Calculated properties

Compound & Symmetry & System & Theory & Volume per atom [Å³/atom] \\
\hline
TiSiO$_{4}$ & P2 & +1.5% uniaxial strain along [010] & SevenNet-0 (machine-learned potential) & 17.1 \\